Simulation summary

amorphous In-Ga-Zn oxide (In:Ga:Zn = 1:3:6), Zn atom (neighbours O at 1.91, 1.91 and 2.06 Å; nearest metal Ga at 2.88 Å; 1.98 Å from the defect) at an O vacancy (charge +1; the missing O was bonded to 1 In, 1 Ga and 2 Zn; nearest metals Ga at 1.9 Å, Zn at 2.0 Å, Zn at 2.3 Å, In at 2.8 Å and Ga at 3.5 Å)
functional: DFT (r2SCAN)
remark: a learned potential made the glass; this form is never the stable one in HSE06
s-like net spin within the atom's PAW radius: 0.033 electrons
p component of the local spin magnetization in the PAW sphere: 0.039 electrons
l = 2 spin population in the atom's PAW augmentation sphere: 0.010 electrons